MACE-MPA-0+D3(BJ) (machine-learned potential) predicts that RbSc5Te8 [C2/m] (+1% uniaxial strain along [100]) has an atomic volume of 30.4 Å³/atom.